First-principles data

## AlLiO2 [R3m, #160]
r²SCAN results
ΔH_f: -2.82 eV per atom
experiment: AlLiO2 (phase not stated): formation enthalpy = -1190 kJ/mol (298 K)

## Ge3Si2C3 [P3m1, #156]
r²SCAN results
remark: doubtful: it includes the strain energy of another functional's geometry
ΔH_f: 0.41 eV per atom

## MgLu2O4 [I4/mmm]
GGA-PBE results
ΔH_f: -2.92 eV per atom

## Pt2Ge [P6_3/mmc, #194]
GGA-PBE results
ΔH_f: -0.22 eV per atom